Task: estimate the r²SCAN+rVV10 result for KRbSiTe$_{2}$S in C2/m, No. 12.
Answer: atomic volume 35.4 Å³/atom